formula & symmetry & system & functional & result \\
\hline
PtNiGeSi & #6 & - & DFT-r2SCAN & density of states within about 0.4 eV of the Fermi level 0.256 states/eV per atom \\
B2 TaMo & - & (1,1) superlattice & SCAN & density of states within about 0.4 eV of the Fermi level 0.630 states/eV per atom; Drude plasma energy (mean over directions) 8.279 eV; resistivity times mean free path, ρλ (mean over directions) 6.728 10⁻¹⁶ Ω m² \\
AlAg & #129 & (2,2) superlattice & DFT-PBE & density of states within about 0.4 eV of the Fermi level 0.362 states/eV per atom; Drude plasma energy (mean over directions) 8.464 eV; Drude plasma energy (in the basal plane) 9.127 eV; Drude plasma energy (along c) 6.953 eV; resistivity times mean free path, ρλ (mean over directions) 7.858 10⁻¹⁶ Ω m²; resistivity times mean free path, ρλ (in the basal plane) 6.612 10⁻¹⁶ Ω m² \\
AgGaSTe & #156 & - & DFT-PBEsol & density of states within about 0.4 eV of the Fermi level 0.372 states/eV per atom \\